Simulation summary

When a free-standing (100) film of 6 cation layers cut from monoclinic (P21/c) Hf0.5Zr0.5O2 (Hf and Zr in alternate planes, with 1 × (3 O replaced by 2 N) on each face per 27 Å² cell) is calculated with PBEsol on r2SCAN+rVV10 geometries (remark: not checked against measurements), the surface energy (mean of both faces, relative to the crystal and free NH3 and H2O at 0 K) is 4.31 J/m², the energy relative to the bulk monoclinic (P21/c) phase and free NH3 and H2O at 0 K is 1231.6 meV per cation, the energy change from the bare film (per 3 O replaced by 2 N, taking up NH3 and giving off H2O, negative if favorable) is 4.484 eV and the magnitude of the difference between its faces' vacuum levels is 0.01 eV.
When a free-standing (101) slab of polar orthorhombic (Pca21) HfO2 with 8 cation layers (P along c, adsorption of 1 NH2⁻ on the P+ surface and 1 H⁺ on the P− surface per 36 Å²) is calculated with LDA on r2SCAN+rVV10 geometries (remark: not checked against measurements), the surface energy (mean of both faces, relative to the crystal and free NH3 at 0 K) is 1.55 J/m², the energy relative to the bulk monoclinic (P21/c) phase and free NH3 at 0 K is 487.9 meV per cation, the energy of the crystal that it was cut from relative to the bulk monoclinic (P21/c) phase is 48.6 meV per cation and the energy change from the bare film (per pair of charges put on the faces, taking up NH3, negative if favorable) is -2.993 eV.
When an unsupported (210) nanosheet comprising 5 cationic layers of antipolar Pbca-ZrO2 (indices based on a 10.1 × 5.3 × 5.1 Å unit cell, bare surfaces) is calculated with r2SCAN on r2SCAN+rVV10 geometries (remark: not checked against measurements), the surface energy (mean of both faces) is 1.73 J/m², the energy relative to the bulk monoclinic (P21/c) phase is 840.1 meV per cation, the energy of the crystal that it was cut from relative to the bulk monoclinic (P21/c) phase is 39.8 meV per cation and the magnitude of the difference between its faces' vacuum levels is 0.11 eV.
We ran one-shot HSE06 on r2SCAN+rVV10 orbitals and geometries on a free-standing (10-10) film of 3 cation layers cut from hexagonal (P-3m1) La2O3 (indices based on a 3.9 × 3.9 × 6.1 Å unit cell, bare surfaces) (remark: not checked against measurements) and found that its surface energy (mean of both faces) is 1.35 J/m² and its energy relative to the bulk hexagonal (P-3m1) phase is 669.4 meV per cation.
We ran PBEsol on r2SCAN+rVV10 geometries on a free-standing slab model of the anatase (I41/amd) TiO2 (001) surface containing 6 cation layers (2 by 2 cell, each surface having taken up 8 H2O for every 57 Å²) (remark: the same calculation in r2SCAN+rVV10 missed its lab check) and found that its surface energy (mean of both faces, relative to the crystal and free H2O at 0 K) is -0.94 J/m² and its energy change from the bare film (per H2O taken up, negative if favorable) is -0.907 eV.
When the (20-21) facet of ruthenium metal (Ru) (space group P63/mmc) (unreconstructed stepped surface, (10-10) terraces with closely spaced top two planes, edge termination second lowest in PBEsol energy, with 6-fold coordinated Ru as its least coordinated atom) is calculated with RPBE on rescaled PBEsol geometries (remark: not checked against measurements), the surface energy is 3.02 J/m².
We ran PBEsol on the (7 -1 1) surface of Rh (space group Fm-3m) (unreconstructed, vicinal to (100)) (remark: not checked against measurements) and found that its surface energy is 2.93 J/m².
We ran one-shot HSE06 on r2SCAN+rVV10 orbitals and geometries on a free-standing α-PbO2-type (Pbcn) SnO2(110) slab with 5 cation layers (indices based on a 4.7 × 5.7 × 5.2 Å unit cell, bare surfaces) (remark: not checked against measurements) and found that its surface energy (mean of both faces) is 1.40 J/m², its energy relative to the bulk rutile (P42/mnm) phase is 399.8 meV per cation and its energy of the crystal that it was cut from relative to the bulk rutile (P42/mnm) phase is 59.5 meV per cation.